## La2CoSnO6 (Fm-3m), at 10 GPa
PBEsol+U results
net magnetic moment: 0.30 μB/atom

## full-Heusler MnRu₂Si, (001) biaxial strain, ε = +3%
PBE results
net magnetic moment: 0.75 μB/atom

## YV₈Fe₄ (Fmmm, #69)
PBE results
net magnetic moment: 0.00 μB/atom

## MgGd₂Ge₂ (P4/mbm, #127), (100) biaxial strain, ε = -0.5%
PBEsol results
net magnetic moment: 2.83 μB/atom

## LuMn4As2 (P42/mnm)
PBE results
net magnetic moment: 0.00 μB/atom

## TiBr3 (R-3)
vdW-DF2 results
net magnetic moment: 0.25 μB/atom

## TiSi₂C₂Sn (P3m1, #156)
TPSS results
net magnetic moment: 0.06 μB/atom

## CoCu₂Sn (P4mm, #99)
PW91 results
net magnetic moment: 0.19 μB/atom

## Cr₃Co₃Bi₂ (P6̄m2, #187)
LDA results
net magnetic moment: 0.40 μB/atom

## monoclinic MnSb₂S₄, (001) biaxial strain, ε = -0.75%
HSEsol results
net magnetic moment: 0.71 μB/atom

## double perovskite Sr₂NiMoO₆ (I4/m, #87), +1% axial strain in the [100] direction
r2SCAN results
net magnetic moment: 0.20 μB/atom

## Fe (I4/mmm), +3.38% shear strain between [110] and [001]
r2SCAN results
net magnetic moment: 0.00 μB/atom
expt.: Fe (bct, I4/mmm): saturation moment per atom = 2.2 μB (40 K, 0.8 nm film on MgO(001), Au capped, polarised neutron reflection)